Simulation summary

When a Si dangling bond (backed by three C) with added SH near the interface of Al2O3 on 4H-SiC(0001) (depth 0.9 Å in the 4H-SiC, Al<sub>2</sub>O<sub>3</sub> on Si-face (0001), interface 1) is calculated with HISS (remark: one site in one model; the site was built around H, so may be tight; a lower structure may be missing; the passivant also bonds to other atoms; the passivant doesn't stay bonded at the defect; the defect moves or rebonds away from this site; its depth differs with its charge; not checked against measurements), the E<sub>bind</sub> (>0 = bound) relative to free SH•, charge +1 before and after is 0.21 eV and the binding energy (positive if bound) relative to a free SH radical (Fermi level at the VBM of 4H-SiC) is 1.24 eV.